Computed values

1. HfCoSi in I4/mmm, (100)-oriented surface, 9.2 Å film: HSE06 hybrid DFT (remark: doubtful: it includes the strain energy of another functional's geometry) surface formation energy 2.68 J m-2
2. Ca3CrN3 in Cmcm, (001)-oriented surface, 10.0 Å film: DFT (PBEsol) surface formation energy 0.85 J m-2
3. Pb4CdS5 in Immm, (010)-oriented surface, 11.7 Å film: r2SCAN meta-GGA surface formation energy 0.17 J m-2
4. Mg3Rh2NiIn3 in P-62m, (10-10)-oriented surface, 6.5 Å film: SevenNet-l3i5 (machine-learned potential) surface formation energy 0.87 J m-2
5. MgSc2N in P63/mmc, (11-20)-oriented surface, 8.0 Å film: PET-OMat-S (machine-learned potential) surface formation energy 1.13 J m-2
6. La4YCu5 in P4/mmm, (110) surface, 7.5 Å film: HSEsol (remark: doubtful: it includes the strain energy of another functional's geometry) surface formation energy 0.98 J m-2
7. ordered Si1.5Ge0.5C in Cm, (010)-oriented surface, 9.3 Å film: vdW-DF3-opt2 (remark: doubtful: it includes the strain energy of another functional's geometry) surface formation energy 1.41 J m-2
8. TiPt2Cu in P4/mmm, (110) surface, 6.8 Å film: MACE-MPA-0 (machine-learned potential) surface formation energy 1.42 J m-2
9. Hf4TaN4 in I4/m, (001)-oriented surface, 9.1 Å film: DFT (PBEsol) surface formation energy 1.84 J m-2
10. Pd5Ni in R32, (10-10) surface, 6.7 Å film: MACE-MPA-0 (machine-learned potential) surface formation energy 1.57 J m-2
11. Ni3InAl2 in P4/mmm, (110)-oriented surface, 4.1 Å film: DFT-LDA (remark: doubtful: it includes the strain energy of another functional's geometry) surface formation energy 1.80 J m-2
12. AgCuHgSiS4 in I-4, (100)-oriented surface, 8.3 Å film: r2SCAN meta-GGA surface formation energy 0.65 J m-2
13. La2AuP2O in C2/m, (110)-oriented surface, 4.0 Å film: DFT (PBEsol) surface formation energy 0.96 J m-2
14. K2NbCl2Br4 in C2/m, (001)-oriented surface, 11.8 Å film: PET-OMAD-S (machine-learned potential) surface formation energy 0.06 J m-2
15. Zr2AuGe2 in P4/mbm, (100)-oriented surface, 3.4 Å film: r2SCAN meta-GGA surface formation energy 1.42 J m-2
16. K2CdSiTe4 in I-42m, (100) surface, 4.2 Å film: HSE06 hybrid DFT surface formation energy 0.17 J m-2
17. Hf3Mn2Pd in P4/mmm, (110)-oriented surface, 9.0 Å film: r2SCAN+rVV10 (remark: doubtful: it includes the strain energy of another functional's geometry) surface formation energy 2.03 J m-2
18. CdZnSSe in Pmn21, (110) surface, 14.0 Å film: MS1 (remark: doubtful: it includes the strain energy of another functional's geometry) surface formation energy 0.32 J m-2
19. MgMnSi in P4/nmm, (100)-oriented surface, 9.5 Å film: DFT-LDA (remark: doubtful: it includes the strain energy of another functional's geometry) surface formation energy 1.91 J m-2
20. vacancy-ordered double perovskite Cs2TeCl6, (111)-oriented surface, 18.1 Å film: optB88-vdW (remark: doubtful: it includes the strain energy of another functional's geometry) surface formation energy 0.18 J m-2
21. V5Ga3 in I-4m2, (100)-oriented surface, 9.1 Å film: r2SCAN meta-GGA surface formation energy 2.38 J m-2
22. TiW in Cmme, (110) surface, 3.9 Å film: EAM (force field) surface formation energy 2.24 J m-2
23. MoPd2Si3 in Pmc21, (110)-oriented surface, 9.6 Å film: r2SCAN meta-GGA surface formation energy 1.89 J m-2
24. CsC8 in P6/mmm, (10-10)-oriented surface, 17.2 Å film: DFT (PBEsol) surface formation energy 2.60 J m-2
25. Cd4SnS4Se in R3m, (11-20)-oriented surface, 7.8 Å film: HSE06 hybrid DFT (remark: doubtful: it includes the strain energy of another functional's geometry) surface formation energy 0.38 J m-2
26. V2FePt3 in Cmmm, (010)-oriented surface, 5.7 Å film: DFT (PBEsol) (remark: not the ground state; doubtful) surface formation energy 2.70 J m-2
27. V8Mo in I4/mmm, (100)-oriented surface, 13.4 Å film: HSE06 hybrid DFT (remark: doubtful: it includes the strain energy of another functional's geometry) surface formation energy 2.64 J m-2
28. MgCu2Se2 in R-3m, (11-20)-oriented surface, 3.9 Å film: DFT (PBEsol) surface formation energy 0.40 J m-2
29. TaNi3 in R-3m, (0001)-oriented surface, 12.8 Å film: optB88-vdW (remark: doubtful: it includes the strain energy of another functional's geometry) surface formation energy 2.55 J m-2
30. V4Pt5Au in P4/mmm, (110)-oriented surface, 5.7 Å film: r2SCAN meta-GGA surface formation energy 2.46 J m-2
31. ZrIr2In in I4/mmm, (100)-oriented surface, 8.6 Å film: PET-MAD-S 1.6 (machine-learned potential) surface formation energy 1.98 J m-2
32. NiIn3 in P42/mnm, (100) surface, 13.5 Å film: DFT (PBEsol) surface formation energy 0.84 J m-2